DFT results

[ωB97X-D3(BJ)] gaseous NbF5(OMe2)⁻, doublet, anion of: (dimethyl ether)pentafluoroniobium: θ_max(F–Nb–O) = 176 °